{"compound": "Ba6RhAs2Cl3", "space_group": "C2/m", "method": "HSE06", "theoretical band gap [eV]": 2.02}